First-principles data

At the r²SCAN with HSE06 band edges level, substitutional Cr on the Sn site (Cr_Sn) in NaO12P3Sn2 in R-3c shows a ZPL position for electron capture by a center of charge 0 of 3.22 eV, a lattice reorganization energy λ (e⁻ capture, initial q = 0) of 0.90 eV, an average phonon energy for electron capture in charge state 0 of 118 meV, a lower bound on the Huang–Rhys factor S for electron capture in charge state 0 of 7.6, a classical electron capture barrier ΔEb (initial charge 0) of 1.50 eV and a luminescence band maximum for radiative capture of an electron by the defect with charge 0 of 2.32 eV.
At the hybrid DFT (HSE06) level, the N–Li complex (N_O–Li_i) in m-hafnium dioxide (remark: some electrons of N_O–Li_i(-2) may be the host's own; some electrons of Li_i(-1) may be the host's own) shows an Eb for N_O[1−] + Li_i[1−] ⇌ (N_O–Li_i)[2−] (energy cost of separating the pair) of -0.04 eV.
At the hybrid DFT (HSE06) level, the Be–vacancy complex (Be_Ga–V_Ga) in beta-gallia in C2/m (remark: Be_Ga–v_Ga can rearrange into a lower defect) shows a total magnetic moment in charge state -2 of 2 μB and a total magnetic moment in charge state -3 of 1 μB.
According to r²SCAN with HSE06 band edges, Sr vacancy in Sr2TeF2 in I4/mmm (in the growth that favours it most) (remark: further charges may be stable) has a defect formation energy E^f for a mid-gap Fermi level of -0.44 eV.
According to r²SCAN+rVV10, FeNb2S4 in P-3m1 has a layer thickness between outermost atomic planes of 9.34 Å, a strain ε of the layer when freed from the bulk of 0.0 %, a repeat distance per layer in the bulk of 12.24 Å and a minimum interlayer atom–atom distance of 3.48 Å.
According to r²SCAN+rVV10, NbSe4V in P2/m has an exfoliation energy of 21.5 meV/Å^2, an exfoliation energy of 74 meV atom⁻¹, an exfoliation energy E_exf referenced to a more stable stacking sequence of 23.4 meV/Å^2, a density of states D(EF) of the free-standing layer of 0.25 per eV per atom and a band overlap energy of an isolated layer of 0.21 eV.
According to r²SCAN+rVV10, Ge4S6Si in Cc has a formation energy per atom of -0.30 eV per atom.
According to r²SCAN+rVV10 with HSE06 band edges, substitutional Ba on the Au site (Ba_Au) in AlAuSe2 in Ibam (at the allowed chemical potentials that minimize its formation energy) has a formation energy at the VBM for charge state +1 of 2.26 eV and a formation energy at the VBM for charge state -1 of 4.80 eV.
At the DFT (r2SCAN) level, the (100) facet of CuSbSe in Pnma (terminated by CuSe over Sb) shows a surface energy per unit area of 0.36 J/m².
At the DFT (r2SCAN) level, the (10-10) surface of SrIr2P2 in P3221 (ending in P over Sr and, on the other side, ending in P over IrP) shows a surface energy averaged over both terminations of 1.28 J/m² and a mean tensile surface stress averaged over in-plane directions of 1.4 N/m.
According to r²SCAN+rVV10 with HSE06 band edges, a Rb vacancy (V_Rb) in Po4RbSb2 in P-1 has a transition level ε(0/1−) measured from the VBM of 0.00 eV and a transition level ε(0/1−) measured down from the CBM of 0.51 eV.
According to r²SCAN with HSE06 band edges, interstitial H (H_i) in diamond cubic elemental silicon in Fd-3m (at the allowed chemical potentials that minimize its formation energy) (remark: further charges may be stable) has a formation energy at the VBM for charge state +1 of 1.49 eV, a formation energy at the VBM for charge state 0 of 2.36 eV and a formation energy at the VBM for charge state -1 of 3.17 eV.